formula; symmetry; case; theory; Δn(1550 nm); shortest phase-matching SHG output wavelength [nm]
NaLiAl₂Te₄; I4̄, no. 82; wavelength: 1550; crystal optics for second-harmonic generation (r2SCAN's bands, shifted to HSE06's gap); 0.033; 1049